formula; space group; theory; theoretical least direct gap [eV]
Bi2K2LiY; P-4m2; HSE; 1.82